Computed values

With r2SCAN+rVV10, we obtain for monoclinic Ba2GeBi2 (P2_1/c, #14) a Ba 5p electron count per atom (filled states) of 6.0, a VBM-referenced center of mass of the occupied Ba 5p partial DOS of -13.89 eV, a Ge 4s electron count per atom (filled states) of 1.5, a VBM-referenced center of mass of the occupied Ge 4s partial DOS of -8.63 eV, a Ge 4p electron count per atom (filled states) of 2.9 and a Bi 6s electron count per atom (filled states) of 1.8.
Calculations on monoclinic Mg2Ca2As3 (C2/m, #12) with r2SCAN yield an As 4s electron count per atom (filled states) of 1.8, a VBM-referenced center of mass of the occupied As 4s partial DOS of -10.47 eV, an As 4p electron count per atom (filled states) of 4.8 and a VBM-referenced center of mass of the occupied As 4p partial DOS of -2.35 eV.
With r2SCAN, we obtain for cubic SnFeLa3 (Pm-3m, #221) a La 5d electron count per atom (filled states) of 2.2, a La 5d-band center vs. EF (occupied states) of -1.93 eV, a La 4f electron count per atom (filled states) of 0.2, a La 4f-band center vs. EF (occupied states) of -1.32 eV, a Fe 3d electron count per atom (filled states) of 7.0 and a Fe 3d-band center vs. EF (occupied states) of -1.86 eV.
With r2SCAN+rVV10, we obtain for orthorhombic AlYbCsTe3 (Cmcm, #63) a Te 5s electron count per atom (filled states) of 1.6, a Te 5s-band center vs. EF (occupied states) of -12.10 eV, a Te 5p electron count per atom (filled states) of 4.6 and a Te 5p-band center vs. EF (occupied states) of -3.45 eV.
Calculations on monoclinic Bi2Na3SbS6 (C2/m, #12) with r2SCAN yield a S 3p electron count per atom (filled states) of 4.9 and a VBM-referenced center of mass of the occupied S 3p partial DOS of -2.34 eV.
Calculations on Ti2V4Ga3C3 (C2/c) with r2SCAN yield a Ga 4p electron count per atom (filled states) of 2.3, a Ga 4p-band center vs. EF (occupied states) of -3.34 eV, a C 2p electron count per atom (filled states) of 3.3 and a C 2p-band center vs. EF (occupied states) of -4.36 eV.
Calculations on tetragonal RuMg2Er2 (I4/mmm, #139) with r2SCAN yield an Er 5d electron count per atom (filled states) of 2.2, an Er 5d-band center vs. EF (occupied states) of -1.88 eV, a Ru 4d electron count per atom (filled states) of 7.4 and a Ru 4d-band center vs. EF (occupied states) of -2.02 eV.
Calculations on hexagonal In2PtMg6 (P-62m, #189) with r2SCAN yield a Pt 5d electron count per atom (filled states) of 9.5, a Pt 5d-band center vs. EF (occupied states) of -3.42 eV, an In 5s electron count per atom (filled states) of 1.6, an In 5s-band center vs. EF (occupied states) of -5.53 eV, an In 5p electron count per atom (filled states) of 3.3 and an In 5p-band center vs. EF (occupied states) of -2.46 eV.